the oxygen interstitial (O_i) in the vicinity of the SiO₂–4H-SiC(11̄00) interface (0.0 Å into the 4H-SiC from interface 2, bonded to 1 C + 1 Si at charge +1, bonded to 2 Si at charge -2) was studied in HSE06 hybrid DFT (remark: one site in one model; the defect moves or rebonds away from this site; this method missed its lab check), where its E(0/-2) − E_V in terms of the 4H-SiC valence band edge equals 2.67 eV, its E_C − E(0/-2) for 4H-SiC equals 0.47 eV, its defect level (0/-2) above E_V of a-SiO₂ equals 5.17 eV and its thermodynamic transition level (0/-2), energy below the conduction band minimum of amorphous SiO₂ equals 2.31 eV.